First-principles data

Crystal  Space group  Case  Functional  Remark  Result
Pb2SnSe2Te  P3m1  neutral Sn-on-Pb antisite (next to 3 Se and 3 Te), 24-atom cell  HISS+SOC  doubtful: the cells may differ in a second way, such as a distortion that only some of them made, so their differences needn't come from the stated change  calculated E_LUMO − E_HOMO 0.152 eV
Zn3S2Se  P31m  Sb substituting for Zn (next to 4 S), dopant: Sb, 16.7%  PBEsol+D3(BJ)  doubtful: the cells may be in different spin or electronic states, so their differences needn't come from the stated change  net spin magnetization integrated over the cell 0.497 μ_B; largest single-site spin moment (m_max) 0.308 μ_B
Hf6FeGe2  P31m  neutral Fe-on-Ge antisite, pure-element reservoirs, 27-atom supercell  TM  doubtful: it includes the strain energy of another functional's geometry  formation energy E_f 2.54 eV
RhSn2  Fm-3m  -  HSE  doubtful: it includes the strain energy of another functional's geometry  ΔHf -0.54 eV atom⁻¹
GaBNP  P3m1  (11-20) surface, 7.9 Å film  GGA-PBEsol  -  conduction band minimum below the vacuum level 3.98 eV
SrRhAuGa2  Cmme  Co substituting for Rh, on 1 of 6 sublattice sites  MACE-MPA-0 (machine-learned potential)  -  energy of substitution 1.25 eV
Fe5As  Cmmm  -  BEEF-vdW  -  total magnetic moment per atom 1.72 μB per atom
(111) L12 Pt3Sn surface  -  6.9 Å thick layer  r²SCAN  -  electronic density of states near the Fermi level (within about 0.2 eV) 0.821 states/eV per atom